| Formula | Theory | Result |
|---|---|---|
| Au (001)/AlF₃ (011̄2) (rhombohedral trifluoride structure) | r²SCAN+rVV10 with HSE06 band edges | electron barrier 2.26 eV |
| YB12 on Ga2AsP(001) | r²SCAN | interface energy 1.40 J/m² |